DFT results

According to PBEsol ΔSCF on HSE06 geometries, an O atom (bonded to 3 Al at 1.76 to 1.87 Å; 3.2 Å from the defect's centre; 5.0 Å into the amorphous Al2O3 from the interface) at an O vacancy (charge 0; 2.8 Å into the amorphous Al2O3 from the interface) in a stack of Al2O3 on In0.5Ga0.5As(001) with As termination (remark: atoms' shifts narrowly missed their lab check; one small model of the interface; the alloy is an ordered stand-in) has a final-state contribution to the O 1s core-level shift relative to the same atom without the defect of -0.14 eV.